orthorhombic SrPdBi2 [Pmm2], no spin by r2SCAN => energy of formation -0.60 eV per atom
hexagonal Nb4Ge3 [P6_3/mcm] by r2SCAN => energy of formation -0.47 eV per atom
orthorhombic Sr2IrO5 [Pnma] by r2SCAN => energy of formation -2.06 eV per atom
monoclinic Sc2Te2Se [C2/c] by r2SCAN+rVV10 => energy of formation -1.61 eV per atom
monoclinic ZrV2S5 [C2/m] by r2SCAN+rVV10 => energy of formation -1.41 eV per atom
PtB [P63/mmc] by PBEsol => energy of formation 0.03 eV per atom
orthorhombic Co3SnSi [Pnma] by r2SCAN => energy of formation -0.04 eV per atom
triclinic RuV2O5 [P-1] by r2SCAN+U => energy of formation -2.02 eV per atom
AlNb3O6 [P63/mcm] by r2SCAN => energy of formation -2.71 eV per atom
orthorhombic TiTa7Fe4Ir6Sn8 [Pmm2] by r2SCAN => energy of formation -0.43 eV per atom
monoclinic Y3O4 [C2/c] by r2SCAN => energy of formation -3.63 eV per atom
Cu4V3O8 [R3] by r2SCAN+U => energy of formation -1.65 eV per atom
monoclinic IrPtSnSiSb [P2_1], no spin by r2SCAN+rVV10 => energy of formation -0.53 eV per atom
tetragonal Mg3Sn [I4/mmm] by r2SCAN => energy of formation -0.11 eV per atom
MgAl2Se4 spinel by r2SCAN+rVV10 => energy of formation -1.12 eV per atom
MoMn [Cmme] by r2SCAN => energy of formation 0.07 eV per atom
NbIn5Al [P4/mbm] by r2SCAN => energy of formation 0.06 eV per atom
CuZr2N3 [R3m] by r2SCAN => energy of formation -1.32 eV per atom
triclinic Ag2RuCO2F6 [P-1] by r2SCAN => energy of formation -1.57 eV per atom
rhombohedral BaCdPF [R-3m] by r2SCAN => energy of formation -2.03 eV per atom
tetragonal ThPaZr2Sb2 [I4mm] by r2SCAN => energy of formation -0.63 eV per atom
trigonal Ni3MoO6 [P-3m1] by r2SCAN+U => energy of formation -1.41 eV per atom
orthorhombic HfNb3S2 [Pmma] by r2SCAN => energy of formation -0.93 eV per atom
Mg2Zn2SiN4 [Pbca] by r2SCAN => energy of formation -0.75 eV per atom